Calculated properties

- KTl2PaS4 in P2/m, No. 10: r²SCAN shifted to the HSE06 gap with spin–orbit coupling refractive index n (λ → ∞) 2.55, high-frequency dielectric constant ε∞ 6.49, index of refraction at 589 nm 2.84, optical anisotropy Δn in the long-wavelength limit 0.306, birefringence at a wavelength of 589 nm 0.499, photon energy hν at the 1 per micron onset of direct absorption 2.19 eV